DFT results

Compound; Space group; Theory; Formation enthalpy [eV atom⁻¹]
Ga₃SiCN₃; Pmn2₁; r²SCAN+rVV10; -0.61
Sn₁₃O₁₀F₆; C2/c; r2SCAN; -1.64
CdIn₂SnO₆; R3; r2SCAN; -1.73
ScAuAl₂; Cmcm; r²SCAN+rVV10; -0.66
La₂ZnPdO₆; R3̄; HSE06; -2.23
K₂NaGaP₂; Ibam; r²SCAN+rVV10; -0.60
Tl₂P₂S₆; Immm; r2SCAN; -0.42
MgZn₃S₄; P4̄3m; r2SCAN; -1.14
Gd₂ZrO₅; Pnma; r2SCAN; -3.70
RbLiSnF6; P-31c; r²SCAN+rVV10; -3.00
Fe₃Al₂Si₃; P1̄; r2SCAN; -0.29
RaSe₂S; P4̄2₁m; r²SCAN+rVV10; -1.18